Computed values

We ran r2SCAN+SOC on a neutral molybdenum vacancy (V(Mo)) (next to 1 Mo and 7 Ta) in Ta-Mo compound Ta13Mo3 in Amm2 (32 atoms per supercell) and found that its density of states within about 0.4 eV of the Fermi energy is 1.109 states/eV per atom. We ran PBEsol+DMFT on substitutional aluminum on the cobalt site (Al(Co)) in V-Co-Ga compound V2CoGa in P4/mmm (on 1 of 8 sublattice sites) and found that its long-time d-shell moment in the paramagnet (maximum over sites) is 0.651 μB and its largest instantaneous d-shell moment m_inst is 1.903 μB. We ran DFT-PBEsol on W substituting for Ti in ScTi2Fe3 in P4/mmm (1 in 8) and found that its substitution energy E_sub is 0.26 eV. When a (010) slab of Mg-La-Co compound MgLa2Co2 in Immm (11.4 Å thick film) is calculated with DFT (LDA), the density of states within about 0.2 eV of the Fermi energy is 0.941 states/eV per atom.